ScAl (Pm-3m), dissolved Sn, rich limits set by the pure elements or spontaneous vacancies, ignoring other compounds | r²SCAN (remark: this method missed its lab check; may not be converged with the cell's size; this route is in doubt) | equilibrium activation energy Q for diffusion via Sc vacancies in the Sc-rich limit, measured from its lowest-energy site: 4.63 eV | equilibrium activation energy Q for diffusion via Sc vacancies in the Al-rich limit, measured from its lowest-energy site: 1.68 eV